DFT results

- monoclinic YSb$_3$Se$_6$ (P2$_1$/m): r2SCAN+rVV10 shear modulus 14 GPa, Young's modulus 36 GPa
- Rb2PbSe2 (P21/c): r2SCAN+rVV10 shear modulus 4 GPa, Young's modulus 10 GPa
- rhombohedral SrAl$_2$As$_2$O$_7$ (R32): r²SCAN shear modulus 28 GPa, Young's modulus 73 GPa
- rhombohedral Mn$_3$FeGe$_4$ (R3): r²SCAN shear modulus 58 GPa, Young's modulus 144 GPa
- triclinic BiNiO(AsO$_4$) (P-1): r2SCAN+U shear modulus 41 GPa, Young's modulus 104 GPa
- tetragonal NbCuGe (P4/nmm): r²SCAN shear modulus 83 GPa, Young's modulus 216 GPa
- rhombohedral MgHfO$_3$ (R-3): r²SCAN shear modulus 82 GPa, Young's modulus 211 GPa
- CoRh2O4 (Fd-3m): r2SCAN+U shear modulus 61 GPa, Young's modulus 167 GPa
- tetragonal LaNiAl$_6$ (P4/mmm): r²SCAN shear modulus 63 GPa, Young's modulus 154 GPa
- hexagonal MgPt$_3$Ga$_2$ (P6$_3$/mmc): r²SCAN shear modulus 59 GPa, Young's modulus 157 GPa
- orthorhombic NaAg$_3$O$_2$ (Ibam): r²SCAN shear modulus 16 GPa, Young's modulus 44 GPa
- cubic NiP$_3$ (Im-3): r²SCAN shear modulus 85 GPa, Young's modulus 209 GPa